Simulation summary

Compound; Symmetry; System; Functional; Specific surface energy [J/m2]
PdAu3In; No. 63; (001) surface, 7.9-Å-thick slab; DFT (PBEsol); 1.30